Calculations on sphalerite zinc selenide (+1.12% shear strain between [110] and [001]) with sX-LDA yield a theoretical band gap of 2.27 eV. In experiments on unstrained ZnSe (F-43m), the band gap is 2.69 eV (direct).
With hybrid DFT (HSE06), we obtain for Mg4GeSe5 (#87) (+0.5% biaxial strain in the (001) plane) a theoretical band gap of 1.55 eV.
With TPSSh, we obtain for ordered MgZn0.5Cd0.5PtO4 (#44) a theoretical band gap of 2.10 eV.
With DD-r2SCANH, we obtain for zinc sulphide (#156) (+1% biaxial strain in the (10-10) plane) a theoretical band gap of 3.79 eV. In experiments on unstrained ZnS (zincblende, F-43m), the band gap is 3.66 eV (300 K, direct).
Calculations on magnesium metasilicate post-perovskite (-1% uniaxial strain along [010]) with DD-r2SCANH yield a theoretical band gap of 9.09 eV. Measurements on unstrained MgSiO3 (enstatite, Pbca) find a band gap of 8.8 eV (300 K, normal-incidence specular reflectance).
With DD-r2SCANH, we obtain for LuGeNO2 (#74) a theoretical band gap of 3.24 eV.
With HSE06+D3, we obtain for CO (Pnma) a theoretical band gap of 7.57 eV.
Calculations on scandium aluminate (#161) with DFT (LDA) yield a theoretical band gap of 4.77 eV.
Calculations on Hg4Zn2S3Se3 (P3m1) (-1.5% biaxial strain in the (0001) plane) with revPBE0 yield a theoretical band gap of 1.06 eV.
With DFT (r2SCAN), we obtain for ordered Hg0.25Zn0.75S (#8) (at 2 GPa) a theoretical band gap of 1.70 eV.
Calculations on HfAuCuAl (#216) (on the lattice of HfIrCuAl) with hybrid DFT (HSE06) yield a theoretical band gap of 0.00 eV.
With hybrid DFT (HSE06), we obtain for Pd4Au4Ge (I4/mmm) a theoretical band gap of 0.00 eV.
Calculations on ordered ZnS0.5Se0.5 (#156) with DD-RSH-CAM yield a theoretical band gap of 3.14 eV.
Calculations on AuSnAs (#156) with hybrid DFT (HSE06) yield a theoretical band gap of 0.00 eV.
With TASK, we obtain for TaNiAs (#189) a theoretical band gap of 0.00 eV.
With r2SCAN0, we obtain for BeCd6SeTe6 (#160) a theoretical band gap of 2.30 eV.